Simulation summary

GFN1-xTB (tight binding) run on Pt8 Rh1 (I4/mmm) (remark: without LO-TO splitting) finished: highest phonon wavenumber at q = 0 (without LO–TO splitting) = 136 cm⁻¹
PET-MAD-S 1.6 (machine-learned potential) run on Nb4Ru5Ag (C2/m) (remark: without LO-TO splitting) finished: highest phonon wavenumber at q = 0 (without LO–TO splitting) = 230 cm⁻¹
MACE-MPA-0 (machine-learned potential) run on Hg2 P3 Sb1 Sn2 (C2) (remark: without LO-TO splitting) finished: highest phonon wavenumber at q = 0 (without LO–TO splitting) = 295 cm⁻¹
rVV10 run on TiWS2Se2 (P-3m1) (remark: without LO-TO splitting) finished: highest phonon wavenumber at q = 0 (without LO–TO splitting) = 383 cm⁻¹
PBEsol run on Cu1 In1 Sb1 (I4mm) (remark: without LO-TO splitting) finished: highest phonon wavenumber at q = 0 (without LO–TO splitting) = 123 cm⁻¹
PBEsol run on Ba1 Mg1 S2 (Pmmn) (remark: without LO-TO splitting) finished: highest phonon wavenumber at q = 0 (without LO–TO splitting) = 359 cm⁻¹
MACE-MPA-0 (machine-learned potential) run on Al1 Cr1 F6 (Fm-3m) (remark: without LO-TO splitting) finished: highest phonon wavenumber at q = 0 (without LO–TO splitting) = 656 cm⁻¹
r2SCAN run on Cd3 S2 Se4 Zn3 (P3m1) (remark: without LO-TO splitting) finished: highest phonon wavenumber at q = 0 (without LO–TO splitting) = 322 cm⁻¹